DFT results

crystal & system & functional & remark & electron barrier (interface that the polarization points away from) [eV] & electron barrier (interface that the polarization points toward) [eV] & hole barrier (interface that the polarization points away from) [eV] & hole barrier (interface that the polarization points toward) [eV] \\
\hline
a shorted capacitor of polar (Pca21) Hf0.5Zr0.5O2 (111) between Ru(0001) electrodes & 6 cation planes thick, ordered alloy, hcp Ru strained to fit the film, abrupt single-domain model, polarization counted from cubic fluorite, with 1/2 H added for each outermost cation at its top interface, polarized away from the top interface & RPBE on r²SCAN+rVV10 geometries & the same calculation in HSE06 missed its lab check & 1.69 & 1.81 & 2.43 & 2.31 \\
a shorted capacitor of wurtzite Al0.67Sc0.33N (0001) between Mo(110) electrodes & 8 cation planes thick, ordered alloy with zigzag chains of the rarer cation, bcc Mo strained to fit the film, abrupt single-domain model & r²SCAN+rVV10 & the same calculation in HSE06 missed its lab check & 1.06 & 1.43 & 2.29 & 1.92 \\
wurtzite GaN(0001) sandwiched between short-circuited Ti(0001) electrodes & 8 cation planes thick, hcp Ti strained to fit the film, single domain & HSE06 band edges on the r²SCAN+rVV10 line-up & this method missed its lab check; an electrode reconstructed; an interface reacted; carriers spilled into the film in r2SCAN+rVV10, so barriers and fields reflect a pinned band edge, not the interface; in GaN, electron barriers came out too high and hole barriers too low & 0.36 & 1.66 & 2.87 & 1.56 \\
a shorted capacitor of tetragonal (P4mm) PbTiO3 (001) between RuO2-ended SrRuO3(001) electrodes & 17 cation planes thick, ending in PbO, at -3% biaxial strain, cubic perovskite SrRuO3 strained to fit the film, abrupt single-domain model & spin-polarized r²SCAN+rVV10 on geometries relaxed without spin & the same calculation in HSE06 missed its lab check; sensitive to spin; carriers spilled into the film in r2SCAN+rVV10, so barriers and fields reflect a pinned band edge, not the interface & 1.59 & -0.25 & 0.48 & 2.31 \\